When Ta-site Si neighboring a Ta monovacancy (Si_Ta–V_Ta) in theta-tantalum mononitride (in the most stable geometry along its diffusion pathway) is calculated with RPBE (remark: not checked against measurements), the relaxation volume is -4.6 Å³, the local moment on the solute is 0.0 μB and the change in the total moment from the defect is 0.0 μB.
We ran r2SCAN meta-GGA on N trapped at a vacancy of Ta in TaC (Fm-3m) (N next to 5 Ta, host C displaced off the lattice sites) (remark: rough, from a coarse k-mesh) and found that its relaxation volume is -3.9 Å³.
When Si on Hf's site next to interstitial H in HfO2 (Pca21) (in its lowest form at each charge) is calculated with HSE06 hybrid DFT (remark: not checked against measurements), the relaxation volume (charge +1, Fermi level at the valence band top) is -1.1 Å³, the relaxation volume (charge +1, Fermi level at the conduction band bottom) is 0.3 Å³, the slope of the formation energy with tensile biaxial strain in the (001) plane (charge +1, Fermi level at the valence band top) is 7 meV/% and the slope of the formation energy with tensile strain under uniaxial stress along [100] (charge +1, Fermi level at the valence band top) is -122 meV/%.
We ran r2SCAN meta-GGA on interstitial B in Ag (Fm-3m) and found that its relaxation volume (216-site supercell) is 11.3 Å³, its distance from the defect atom to the nearest Ag atom is 2.18 Å and its Bader charge of the B defect atom is -0.02 e.
We ran HSE06 hybrid DFT on a Zn antisite on the Ga site (Zn_Ga) in IGZO (P2/m) (ordered cations, ground-state configuration in each charge state) (remark: not checked against measurements) and found that its relaxation volume (charge +1, Fermi level at the valence band top) is 7.1 Å³ and its relaxation volume (charge +1, Fermi level at the conduction band bottom) is 10.8 Å³.
When Si-site B neighboring Si-site C (B_Si–C_Si) in beta-silicon nitride (minimum-energy configuration at every charge state) is calculated with HSE06 hybrid DFT (remark: not checked against measurements), the relaxation volume (charge +1, Fermi level at the valence band top) is -10.4 Å³ and the relaxation volume (charge +1, Fermi level at the conduction band bottom) is -8.2 Å³.
We ran DFT (PBEsol) on an interstitial W atom (W_i) in wurtzite aluminum nitride (P63mc) (in the most stable geometry along its diffusion pathway) (remark: not checked against measurements) and found that its relaxation volume (charge +2, Fermi level at the valence band top) is 15.9 Å³ and its relaxation volume (charge +2, Fermi level at the conduction band bottom) is 29.1 Å³.
We ran DFT (PBEsol) on substitutional Ti neighboring a single vacancy (Ti_Co–V_Co) in alpha-cobalt (in the most stable geometry along its diffusion pathway) (remark: a rival form or path lies close; the same calculation in RPBE missed its lab check) and found that its relaxation volume is -0.6 Å³.